DFT results

Within r2SCAN+rVV10, MoNbGaO7 [#147] is found to have a volume per atom of 12.6 Å³ per atom.